crystal; symmetry; case; method; remark; result
ZrZnSi; Pnma; (001) surface; r2SCAN; -; surface energy 1.70 J m⁻²
KBaCu3O6; Cmcm; -; r2SCAN+U; -; formation enthalpy -1.29 eV/atom
ordered In0.5Al1.5Te3; P1; -; r2SCAN+rVV10; -; calculated min. direct gap 1.54 eV
Na10SnW3S16; I-4; -; r2SCAN; -; magnetic moment 0.00 Bohr magnetons per atom
beryllium nickel aluminum oxide (BeNiAl4O8); Cmc2_1; (010) slab; r2SCAN+U; -; ionization energy 6.28 eV
Sr9B8O7N12; Pm; -; r2SCAN+rVV10; -; compression modulus 68 GPa
magnesium zinc beryllium telluride (Mg2ZnBeTe4); Pmn2_1; -; HSE06; -; calculated band gap 2.82 eV
BeReON2H; R3m; (0001) surface; r2SCAN+rVV10; perhaps lowered by a distortion; surface energy 0.76 J m⁻²
Zn5O2F6; P4_332; -; HSE06; -; magnetic moment 0.00 Bohr magnetons per atom
Ta2N3; P-3m1; -; r2SCAN; -; atomic volume 12.3 A^3/atom
strontium vanadium oxide (SrV2O6); Pnma; -; HSE06; -; calculated band gap 4.33 eV
Ti5C4N; R-3m; -; r2SCAN; -; atomic volume 10.0 A^3/atom